At the r2SCAN with a full core hole level, an O atom (neighbours Zn at 1.91 Å (which has 4 O), Zn at 1.92 Å (5 O), In at 2.14 Å (6 O)) in amorphous In-Ga-Zn-O (In:Ga:Zn = 1:1:2) (melt-quench model no. 4, without defects, 1 eV smearing, energy calibration from the experimental ZnO peak position) (remark: such values missed their lab check; a learned potential made the glass) shows an E_onset (O K-edge, σ = 0.25 Mb) of 531.45 eV, a centroid energy of the O K-edge absorption spectrum between 528 and 548 eV of 538.45 eV, an O K-edge XAS peak position (1st of 2 peaks) of 533.2 eV and an O K-edge absorption peak energy (2nd of 2 peaks) of 540.7 eV. According to DFT-r2SCAN, an Y atom dissolved interstitially in amorphous SiO2 (defect charge +2, E_F at mid-gap, mean over cells (lowest-energy site in each)) (remark: not checked against measurements; a learned potential made the glass; charge or spin leaves the guest in some cells) has a solution energy referenced to bulk Y of -0.31 eV and a solution energy relative to a free yttrium atom of -4.42 eV.